Task: estimate the SevenNet-0 (machine-learned potential) result for CrPbF$_6$ (R$\bar{3}$, no. 148) (remark: doubtful: it relaxed to a cell whose proportions differ from the given one's by over 8%).
Answer: shear modulus (Hill average) 11.39 GPa, Young's modulus (Hill average) 22.89 GPa, elastic constant C11 21.29 GPa, elastic constant C12 -8.50 GPa, elastic constant C13 6.88 GPa and elastic constant C33 28.12 GPa

Q: What does DFT (PBEsol) give for TiMg$_6$O$_8$ (Fm$\bar{3}$m, no. 225) (uniaxially strained by +0.75% along [001])?
A: The energy relative to the unstrained cell is 0.313 meV/atom and the uniaxial stress, positive in tension is 1.500 GPa.